DFT results

We ran RPBE//rev-vdW-DF2 on the reaction Rh(acac)(cod)* → Rh(cod)* + acac* on Rh(211) precovered with 11.2 B per nm² (1.78 nm² cell, acac: acetylacetonate, cod: 1,5-cyclooctadiene) and found that its TS energy vs. gas-phase reactant is 0.37 eV.
When breakdown of Al(CH3)3* into Al(CH3)2* and CH3* on an Mo(321) surface carrying a preadsorbed Al layer of 5.4 atoms per nm² (1.11 nm² cell) is calculated with r2SCAN+rVV10//rev-vdW-DF2 (remark: the same calculation in rev-vdW-DF2 missed its lab check on clean surfaces' barriers; the barrier may be too low, as DFT didn't follow the whole path), the TS energy vs. gas-phase reactant is -1.83 eV.
When the reaction Ir(CH2CHCHCH2)(Cp)* → Ir(CH2CHCCH2)(Cp)* + H* on Ir(111) precovered with 7.4 O per nm² (1.61 nm² cell) is calculated with RPBE//rev-vdW-DF2 (remark: any barrier to entering the layer is left out), the TS energy vs. gas-phase reactant is 1.09 eV.
When O2(a) → 2 O(a) over Ru(0001) predosed with Cl to 5.9 atoms/nm² (1.02 nm² cell) is calculated with optB88-vdW//rev-vdW-DF2 (remark: the same calculation in rev-vdW-DF2 missed its lab check on clean surfaces' barriers; any barrier to entering the layer is left out), the TS energy vs. gas-phase reactant is -1.86 eV.